Calculated properties

| crystal | symmetry | functional | computed band gap [eV] |
|---|---|---|---|
| Mg3IrO5 | C2/m, no. 12 | r2SCAN | 0.12 |